First-principles data

- gas-phase dissociative ionization e⁻ + AlCl2(NEt2) → AlCl2⁺ + NEt2 + 2 e⁻: ωB97M-V//ωB97X-D3(BJ) (remark: not checked against measurements) thermochemical threshold at 0 K 11.74 eV
- the gas-phase ion-pair formation e⁻ + Ru(C6H6)(chd) → Ru(chd)⁻ + C6H6⁺ + e⁻, chd: 1,3-cyclohexadiene: B2GP-PLYP-D3(BJ)//ωB97X-D3(BJ) (remark: not checked against measurements) thermochemical threshold at 0 K 12.26 eV